Mn substituting for Pd (site 2 of 3) in Pd3Au2Cu3 [Pmmm] (1 in 12) was studied in r2SCAN+rVV10, where its substitution energy equals -0.36 eV.
A Sn_{Al} center in tetragonal PtNi3Al4 [I4/mmm] (1-in-16 replacement) was studied in rev-vdW-DF2 (remark: doubtful: it includes the strain energy of another functional's geometry), where its substitution energy equals 2.25 eV.
A Ta_{V} center (site 2 of 2) in monoclinic ordered MoVS1.5Se2.5 [Pm] (1-in-4 replacement) was studied in r2SCAN+D3(BJ), where its substitution energy equals -0.46 eV.
Within OFR2, a Zn_{Au} center (6-fold site) in orthorhombic ordered AuBr0.5I0.5 [Cmme] (1-in-16 replacement) (remark: doubtful: it includes the strain energy of another functional's geometry) is found to have a substitution energy of 0.09 eV.
Within DFT-PBEsol, a Se_{P} center (site 1 of 6) in monoclinic ordered In0.5Al0.5P [Pm] (1-in-12 replacement) is found to have a substitution energy of 0.38 eV.
A Sb_{Cu} center in T′-La2CuO4 (1-in-5 replacement) was studied in WC (remark: doubtful: it includes the strain energy of another functional's geometry), where its substitution energy equals -0.51 eV.
A Ti_{Nb} center in tetragonal Ta2NbSb [P4_2/mmc] (1-in-8 replacement) was studied in PET-OMat-S (machine-learned potential), where its substitution energy equals -0.26 eV.
Within PET-OMat-S (machine-learned potential), Hg substituting for B (next to 2 As and 2 Sb) in B5P2As2Sb [Imm2] (1 in 25) is found to have a substitution energy of 3.06 eV.
Within vdW-DF2, a Se_{O} center in hexagonal Zr3O [P6_322] (1-in-6 replacement) is found to have a substitution energy of 5.11 eV.
Within DFT-PBEsol, a Mg_{Ti} center (13-fold site) in tetragonal ordered Zr0.5Ti1.5Ru [P4/mmm] (1-in-12 replacement) is found to have a substitution energy of 0.94 eV.
An Au_{Pd} center in trigonal CaMgPd2Si2 [P-3m1] (1-in-18 replacement) was studied in DFT-r2SCAN, where its substitution energy equals 0.49 eV.
Within PET-OMat-S (machine-learned potential), a Mn_{In} center in α′-Ag3In (1-in-8 replacement) is found to have a substitution energy of 0.70 eV.
Within SevenNet-l3i5 (machine-learned potential), In substituting for Zn in W2Rh9Zn [P4/mmm] (1 in 4) is found to have a substitution energy of 0.04 eV.
Within DFT-PBEsol, an Y_{Ba} center in tetragonal BaCu2O2 [I4_1/amd] (1-in-6 replacement) (remark: doubtful: it includes the strain energy of another functional's geometry) is found to have a substitution energy of -0.24 eV.
A Ti_{Si} center in 1T-SiTe2 (1-in-9 replacement) was studied in r2SCAN+rVV10, where its substitution energy equals -2.15 eV.
Within r2SCAN+rVV10, a Mn_{V} center (site 1 of 2) in rhombohedral V2CrGaO6 [R3] (1-in-8 replacement) is found to have a substitution energy of 1.25 eV.
Within DFT-PBEsol, a Ca_{Zn} center in ZnAl2O4 spinel [Fd-3m] (1-in-8 replacement) is found to have a substitution energy of -2.12 eV.
Within DFT-HSE06, a Bi_{Sn} center in cubic RhSn2 [Fm-3m] (1-in-16 replacement) (remark: doubtful) is found to have a substitution energy of 0.44 eV.
Se substituting for N in rock-salt ZrN [Fm-3m] (1 in 27) was studied in SevenNet-l3i5 (machine-learned potential), where its substitution energy equals 3.28 eV.
Within rVV10, a W_{Mo} center in tetragonal Cu2MoSe4 [I-42m] (1-in-5 replacement) is found to have a substitution energy of 0.19 eV.
Within vdW-DF-C09, Ir substituting for Co in ZrCoNiSn [F-43m] (1 in 8) (remark: doubtful: it includes the strain energy of another functional's geometry) is found to have a substitution energy of -0.31 eV.
Within DFT-PBEsol, a Ta_{Ti} center in monoclinic ordered Hf0.5Ti0.5Ge2 [C2/m] (1-in-6 replacement) is found to have a substitution energy of 0.30 eV.
Within DFT-HSE06, a Cd_{Ag} center in delafossite AgAlO2 [R-3m] (1-in-7 replacement) (remark: doubtful: it includes the strain energy of another functional's geometry) is found to have a substitution energy of 0.69 eV.
A Ga_{In} center (site 2 of 2) in monoclinic In2Al5As5Sb2 [Cm] (1-in-6 replacement) was studied in DFT-r2SCAN, where its substitution energy equals -0.11 eV.
A Pb_{Bi} center in triclinic MnBiNbO5 [P1] (1-in-4 replacement) was studied in DFT-r2SCAN, where its substitution energy equals -0.32 eV.
Within DFT (LDA), Cd substituting for Zn in Zn2Al7 [P-31m] (1 in 6) (remark: doubtful: it includes the strain energy of another functional's geometry) is found to have a substitution energy of 0.42 eV.
A Sn_{Ti} center (next to 6 N) in trigonal TiMoCN [P-3m1] (1-in-8 replacement) was studied in PET-MAD-S 1.6 (machine-learned potential), where its substitution energy equals 6.22 eV.
A Ge_{Ga} center (site 1 of 2) in orthorhombic ordered Ga1.5Al0.5NP [Amm2] (1-in-18 replacement) was studied in DFT-HSE06, where its substitution energy equals 1.19 eV.
An Al_{Ge} center (site 2 of 3) in orthorhombic Sr2Pd3InGe4 [C222] (1-in-12 replacement) was studied in DFT (LDA) (remark: doubtful: it includes the strain energy of another functional's geometry), where its substitution energy equals -0.32 eV.
A Mn_{W} center in tungstenite (WS2) [P6_3/mmc] (1-in-8 replacement) was studied in rVV10, where its substitution energy equals 1.60 eV.
An Ir_{Te} center in hexagonal GaTe [P6_3/mmc] (1-in-16 replacement) was studied in MACE-MPA-0+D3(BJ) (machine-learned potential), where its substitution energy equals 2.62 eV.
A Sr_{La} center in tetragonal LaPdGa5 [P4/mmm] (1-in-4 replacement) was studied in DFT-PBEsol, where its substitution energy equals 1.06 eV.